First-principles data

GGA-PBEsol predicts that scheelite-type AsLuO4 has a ΔEf of -2.4 eV/atom. optB86b-vdW gives orthorhombic B5N4P (Imm2) (remark: doubtful: it includes the strain energy of another functional's geometry) a ΔEf of -0.9 eV/atom. r2SCAN+D3(BJ) gives Ac4N2TeSeI2 (Cm) a ΔEf of -1.9 eV/atom. r²SCAN gives rhombohedral ordered Mg0.2Cd0.8Te (R3m) a ΔEf of -0.7 eV/atom. WC gives orthorhombic O8SiTiZr2 (Cmm2) (remark: doubtful: it includes the strain energy of another functional's geometry) a ΔEf of -3.1 eV/atom. r²SCAN predicts that Cd2SiO4 (I4/mmm) has a ΔEf of -1.8 eV/atom. vdW-DF2 gives Cr3MnSn2 (P4mm) a ΔEf of 0.5 eV/atom. GGA-PBEsol predicts that Sr2CoO3 (Immm) has a ΔEf of -2.2 eV/atom.